Calculated properties

HSE06 gives LuScSe2 in R-3m an electronic DOS in a window of about ±0.2 eV centered on the Fermi energy of 0.450 states/eV per atom and an average electron speed at the Fermi level of 7.416 10⁵ m/s.
PBEsol+D3(BJ) predicts that InB4NSb4 in R3m has an electronic DOS in a window of about ±0.2 eV centered on the Fermi energy of 0.075 states/eV per atom.